According to r2SCAN+U+rVV10, Cl6Tl3V [P2_1/c] has an energy above hull of 19 meV/atom, a density of 5.21 g/cm³ and a formation energy with spin-orbit coupling of -1.247 eV/atom.
According to r²SCAN, TiNbCu2Si4 [P4mm] has a mean interband ε2 from 800 to 2500 nm of 27.
According to HSE, FeO3Y [R-3c] has a calculated least direct gap of 3.72 eV. Measurements on FeO3Y (Pnma) find a band gap of 2.58 eV.
According to r2SCAN+rVV10 shifted to the HSE06 gap, BaPSe4Tl [P2_1/m] has a calculated onset above band gap of 0.53 eV, an onset of direct absorption at 10 per μm of 3.09 eV, a direct absorption at 589 nm of 0.00 per μm and an efficiency of an ideal solar cell 0.5 μm thick by direct absorption of 10.1 %.
At the r²SCAN level, Pd4BiP [P21/m] shows a formation energy of -0.3 eV/atom.
According to r2SCAN+rVV10, Ir2S5Sn [P2/m] has a band centre from the valence band top (filled shells, S 3p) of -3.92 eV.
At the r2SCAN+rVV10 level, SbICl4 [P1] shows an energy above hull of 95 meV/atom, a cohesive energy of 2.31 eV/atom, a density of 3.17 g/cm³ and a formation energy with spin-orbit coupling of -0.731 eV/atom.
At the r²SCAN level, In6Sc5 [Immm] shows a magnetic moment of 0.1 μB/atom.